Crystal  Space group  System  Theory  Result
Y4GaSe3  Cmcm  spin-orbit: if heavy  r2SCAN  phonon-limited resistivity along the most conductive direction at room temperature 40.90 μΩ-cm; electrical resistivity anisotropy ratio (max/min) 2.32; phonon-limited resistivity at 77 K from the Ziman formula (r2SCAN, including any spin-orbit correction) 11.14 μΩ-cm; phonon-limited TCR at room temperature (r2SCAN, including any SOC correction) 0.347 % per K; electron Drude lifetime τD at room temperature from r2SCAN, with spin–orbit correction if any 5.6 fs; plasma frequency (r2SCAN, with any SOC correction) 3.95 eV
rhombohedral Ti2B2C  R-3m, No. 166  -  PBEsol  phonon-limited resistivity along the most conductive direction at room temperature 5.99 μΩ-cm; electrical resistivity anisotropy ratio (max/min) 1.03; phonon-limited electrical resistivity at 77 K from the Ziman formula 0.15 μΩ-cm; phonon-limited TCR at room temperature 0.569 % per K; Drude scattering time τ at room temperature 59.8 fs; plasma frequency (PBEsol) 3.67 eV
hexagonal Hf3Ti2SnB8  P-6m2, No. 187  -  PBEsol  phonon-limited resistivity along the most conductive direction at room temperature 8.26 μΩ-cm; electrical resistivity anisotropy ratio (max/min) 2.11; phonon-limited electrical resistivity at 77 K from the Ziman formula 1.05 μΩ-cm; phonon-limited TCR at room temperature 0.447 % per K; Drude scattering time τ at room temperature 35.2 fs; plasma frequency (PBEsol) 3.73 eV
orthorhombic NaPt3O6  Cmmm, No. 65  -  PBEsol  phonon-limited resistivity along the most conductive direction at room temperature 8.84 μΩ-cm; electrical resistivity anisotropy ratio (max/min) 61.23; phonon-limited electrical resistivity at 77 K from the Ziman formula 1.13 μΩ-cm; phonon-limited TCR at room temperature 0.476 % per K; Drude scattering time τ at room temperature 46.5 fs; plasma frequency (PBEsol) 2.53 eV
hexagonal YMnCo4  P-6m2, No. 187  -  PBEsol  phonon-limited resistivity along the most conductive direction at room temperature 35.51 μΩ-cm; mean spin polarisation of the phonon-limited current 75 %; unsigned mean current spin polarisation with phonon scattering alone 75 %; maximum spin polarization of the phonon-limited current over all directions 78 %
hexagonal YCuSi  P6_3/mmc, No. 194  spin-orbit: if heavy  r2SCAN  phonon-limited resistivity along the most conductive direction at room temperature 37.00 μΩ-cm; electrical resistivity anisotropy ratio (max/min) 2.47; phonon-limited resistivity at 77 K from the Ziman formula (r2SCAN, including any spin-orbit correction) 6.23 μΩ-cm; phonon-limited TCR at room temperature (r2SCAN, including any SOC correction) 0.375 % per K; electron Drude lifetime τD at room temperature from r2SCAN, with spin–orbit correction if any 13.1 fs; plasma frequency (r2SCAN, with any SOC correction) 2.84 eV
hexagonal Sc2NS  P6_3/mmc, No. 194  spin-orbit: if heavy  r2SCAN  phonon-limited resistivity along the most conductive direction at room temperature 18.98 μΩ-cm; electrical resistivity anisotropy ratio (max/min) 8.44; phonon-limited resistivity at 77 K from the Ziman formula (r2SCAN, including any spin-orbit correction) 1.35 μΩ-cm; phonon-limited TCR at room temperature (r2SCAN, including any SOC correction) 0.450 % per K; electron Drude lifetime τD at room temperature from r2SCAN, with spin–orbit correction if any 12.3 fs; plasma frequency (r2SCAN, with any SOC correction) 3.85 eV
trigonal V2Au3N  P-3m1, No. 164  -  PBEsol  phonon-limited resistivity along the most conductive direction at room temperature 8.90 μΩ-cm; electrical resistivity anisotropy ratio (max/min) 2.46; phonon-limited electrical resistivity at 77 K from the Ziman formula 1.40 μΩ-cm; phonon-limited TCR at room temperature 0.400 % per K; Drude scattering time τ at room temperature 17.3 fs; plasma frequency (PBEsol) 5.05 eV
AlB2-type YB2  -  spin-orbit: if heavy  r2SCAN  phonon-limited resistivity along the most conductive direction at room temperature 14.10 μΩ-cm; electrical resistivity anisotropy ratio (max/min) 1.11; phonon-limited resistivity at 77 K from the Ziman formula (r2SCAN, including any spin-orbit correction) 1.00 μΩ-cm; phonon-limited TCR at room temperature (r2SCAN, including any SOC correction) 0.481 % per K; electron Drude lifetime τD at room temperature from r2SCAN, with spin–orbit correction if any 12.4 fs; plasma frequency (r2SCAN, with any SOC correction) 5.21 eV
rhombohedral Ti4Ag9C3  R-3m, No. 166  -  PBEsol  phonon-limited resistivity along the most conductive direction at room temperature 6.43 μΩ-cm; electrical resistivity anisotropy ratio (max/min) 4.13; phonon-limited electrical resistivity at 77 K from the Ziman formula 1.22 μΩ-cm; phonon-limited TCR at room temperature 0.404 % per K; Drude scattering time τ at room temperature 27.3 fs; plasma frequency (PBEsol) 4.57 eV
orthorhombic SmNiZn2  Cmcm, No. 63  -  r2SCAN  phonon-limited resistivity along the most conductive direction at room temperature 21.58 μΩ-cm
hexagonal HoTaB4  P6/mmm, No. 191  -  r2SCAN  phonon-limited resistivity along the most conductive direction at room temperature 6.74 μΩ-cm; electrical resistivity anisotropy ratio (max/min) 1.93; electrical resistivity due to phonon scattering at 77 K, calculated with Ziman's formula and the r2SCAN functional 0.70 μΩ-cm; temperature coefficient of the phonon-limited resistivity at room temperature in r2SCAN 0.496 % per K; τ_Drude (300 K, r2SCAN) 27.6 fs; unscreened plasma frequency ωp from the r²SCAN functional 4.70 eV